DFT results

CsCl-type MnPd, Mn-site Ag, Ag doping level: 25% | r2SCAN (remark: not the ground state) | lattice constant a 3.133 Å | mean distance from the doped site to its 8 nearest neighbours 2.713 Å | change in volume per atom 2.249 %